At the RPBE level, interstitial N at the Σ11 (113)[1-10] symmetric tilt grain boundary in L12 Al3Sc (0.9 solute atoms per nm²) (remark: not checked against measurements) shows an E_seg at the most stable site vs. the same site type in bulk Al₃Sc (negative if bound) of -0.57 eV.